Crystal & Case & Method & Remark & Core-level Xe 3d5/2 binding-energy shift (relative to Xe bonded to 2 F in gaseous XeF2) [eV] & Initial-state part of the Xe 3d5/2 shift (relative to Xe bonded to 2 F in gaseous XeF2) [eV] & Final-state (screening) part of the Xe 3d5/2 shift (relative to Xe bonded to 2 F in gaseous XeF2) [eV] \\
\hline
Si(111) surface with each outermost Si atom capped by one Cl atom & Xe atom (no bond to the surface) of reacted XeF2 (split into Xe (with no bond to the surface) and 2 × F (on Si)), adsorbed at a surface density of 0.87 × 10¹⁴ per cm² & r2SCAN ΔSCF on r2SCAN+rVV10 geometries & not checked against measurements; other products may be lower & -4.51 & -3.52 & -0.99 \\